Computed values

* amorphous SiO2 with 4.1 OH per nm², H2 adsorbed on a full inhibitor layer of (dimethylamino)trimethylsilane (bound by SiMe3(NMe2) + H* → SiC3H9* + C2H7N; 2.8 per nm²), 1.45 nm² cell, gas at 10 Pa: transition-state theory on r2SCAN+rVV10 (remark: this method missed its lab check on layers' densities and losses; one patch of a glass that a learned potential made; the slab has a lower form) log10 of the equilibrium fractional coverage of the molecular (non-dissociated) precursor state at 250 °C, ignoring its reactions -6.6
* bare W(110), (cyclopentadienyl)tris(dimethylamido)hafnium adsorbed on a full inhibitor layer of pyridine (bound by pyridine → C5H4N* + ½ H2; 4.7 per nm²), less one molecule per cell,, 1.48 nm² cell, gas at 10 Pa: transition-state theory on r2SCAN+rVV10 (remark: not checked against measurements; with estimated vibrations) log10 of the equilibrium fractional coverage of the molecular (non-dissociated) precursor state at 250 °C, ignoring its reactions -5.2
* amorphous Si3N4 surface with 4.3 NH2 nm⁻² and 4.3 NH nm⁻², HfI4 adsorbed on a full inhibitor layer of acetylacetone (enol) (bound by Hacac + NH2* → C5H7O2* + NH3; 3.4 per nm²), less one molecule per cell,, 1.16 nm² cell, gas at 10 Pa: transition-state theory on ωB97M-V//r2SCAN+rVV10 (remark: not checked against measurements; one patch of a glass that a learned potential made; the slab has a lower form; with estimated vibrations) log10 of the equilibrium fractional coverage of the molecular (non-dissociated) precursor state at 250 °C, ignoring its reactions 0.0
* bare Ru(0001) surface, ethanol adsorbed, 1.01 nm² cell, gas at 10 Pa: transition-state theory on optB88-vdW//r2SCAN+rVV10 (remark: not checked against measurements) log10 of the equilibrium fractional coverage of the molecular (non-dissociated) precursor state at 250 °C, ignoring its reactions -4.4
* bare Cu(111), bis(ethylcyclopentadienyl)ruthenium adsorbed on a full inhibitor layer of pyrrole (bound by pyrrole → C4H4N* + ½ H2; 4.0 per nm²), 1.48 nm² cell, gas at 10 Pa: transition-state theory on rev-vdW-DF2//r2SCAN+rVV10 (remark: not checked against measurements; with estimated vibrations) log10 of the equilibrium fractional coverage of the molecular (non-dissociated) precursor state at 250 °C, ignoring its reactions -6.3
* amorphous HfO2 with 6.7 OH per nm², methoxo(methyl)bis(methylcyclopentadienyl)hafnium adsorbed on a full inhibitor layer of (dimethylamino)trimethylsilane (bound by SiMe3(NMe2) + H* → SiC3H9* + C2H7N; 2.5 per nm²), less one molecule per cell,, 1.19 nm² cell, gas at 10 Pa: transition-state theory on ωB97M-V//r2SCAN+rVV10 (remark: not checked against measurements; one patch of a glass that a learned potential made; with estimated vibrations) log10 of the equilibrium fractional coverage of the molecular (non-dissociated) precursor state at 250 °C, ignoring its reactions -2.8
* bare TiN(100) surface, bis(ethylcyclopentadienyl)ruthenium adsorbed on a full inhibitor layer of pivalic acid (bound by tBuCOOH → C5H9O2* + ½ H2; 3.9 per nm²), less one molecule per cell,, 1.78 nm² cell, gas at 10 Pa: transition-state theory on optB88-vdW//r2SCAN+rVV10 (remark: not checked against measurements; its electronic state is in doubt; with estimated vibrations) log10 of the equilibrium fractional coverage of the molecular (non-dissociated) precursor state at 250 °C, ignoring its reactions -7.8
* bare Mo(110) surface, MoO2Cl2 adsorbed on a full inhibitor layer of ethanol (bound by EtOH → C2H5O* + ½ H2; 5.9 per nm²), 1.54 nm² cell, gas at 10 Pa: transition-state theory on rev-vdW-DF2//r2SCAN+rVV10 (remark: not checked against measurements; it binds more strongly between the inhibitors; the adsorbed precursor is ionized, so this holds only at about one per cell; with estimated vibrations) log10 of the equilibrium fractional coverage of the molecular (non-dissociated) precursor state at 400 °C, ignoring its reactions -5.6
* a-Ta2O5 (4.7 OH/nm²), bis(ethylcyclopentadienyl)ruthenium adsorbed on a full inhibitor layer of trimethoxy(propyl)silane (bound by Si(nPr)(OMe)3 + H* → SiC5H13O2* + CH4O; 1.6 per nm²), 1.27 nm² cell, gas at 10 Pa: transition-state theory on optB88-vdW//r2SCAN+rVV10 (remark: not checked against measurements; one patch of a glass that a learned potential made; the slab has a lower form; with estimated vibrations) log10 of the equilibrium fractional coverage of the molecular (non-dissociated) precursor state at 250 °C, ignoring its reactions -3.4
* a-TiO2 (4.1 OH/nm²), tricarbonyl(trimethylenemethane)ruthenium adsorbed on a full inhibitor layer of bis(dimethylamino)dimethylsilane (bound by SiMe2(NMe2)2 + H* → SiC4H12N* + C2H7N; 2.0 per nm²), less one molecule per cell,, 1.46 nm² cell, gas at 10 Pa: transition-state theory on r2SCAN+rVV10 (remark: not checked against measurements; one patch of a glass that a learned potential made; with estimated vibrations) log10 of the equilibrium fractional coverage of the molecular (non-dissociated) precursor state at 250 °C, ignoring its reactions -6.9
* clean, unfunctionalized surface of amorphous Al2O3, tetrakis(ethylmethylamido)hafnium adsorbed, 1.11 nm² cell, gas at 10 Pa: transition-state theory on ωB97M-V//r2SCAN+rVV10 (remark: not checked against measurements; crowded by its periodic images; includes a rearrangement of the surface; one patch of a glass that a learned potential made) log10 of the equilibrium fractional coverage of the molecular (non-dissociated) precursor state at 250 °C, ignoring its reactions 0.0
* Si(100)-(2×1), with one H on each dimer atom, tricarbonyl(1,3-cyclohexadiene)ruthenium adsorbed, 1.18 nm² cell, gas at 10 Pa: transition-state theory on HSE06-D3(BJ)//r2SCAN+rVV10 (remark: not checked against measurements) log10 of the equilibrium fractional coverage of the molecular (non-dissociated) precursor state at 250 °C, ignoring its reactions -8.8
* hydroxylated monoclinic ZrO2(-111), with 4.5 bridging OH per nm², H2 adsorbed on a full inhibitor layer of butanethiol (bound by BuSH + OH* → C4H9S* + H2O; 3.0 per nm²), 1.33 nm² cell, gas at 10 Pa: transition-state theory on ωB97M-V//r2SCAN+rVV10 (remark: r2SCAN+rVV10 missed its lab check on layers' densities and losses; the reference surface relaxed to a lower form) log10 of the equilibrium fractional coverage of the molecular (non-dissociated) precursor state at 250 °C, ignoring its reactions -9.0
* bare C54-phase TiSi2(001), (cyclopentadienyl)tris(dimethylamido)hafnium adsorbed, 1.57 nm² cell, gas at 10 Pa: transition-state theory on r2SCAN+rVV10 (remark: not checked against measurements; the adsorbed molecule has a nearly broken bond; the slab has a lower form) log10 of the equilibrium fractional coverage of the molecular (non-dissociated) precursor state at 250 °C, ignoring its reactions 0.0
* amorphous MoO3 with 4.1 OH per nm² (a model of molybdenum's native oxide), tetraisopropoxohafnium adsorbed, 1.46 nm² cell, gas at 10 Pa: transition-state theory on optB88-vdW//r2SCAN+rVV10 (remark: not checked against measurements; includes a rearrangement of the surface; one patch of a glass that a learned potential made) log10 of the equilibrium fractional coverage of the molecular (non-dissociated) precursor state at 250 °C, ignoring its reactions 0.0